AuAsSn2O6 [No. 25] | WC (remark: doubtful: it includes the strain energy of another functional's geometry) | formation energy per atom: -0.92 eV per atom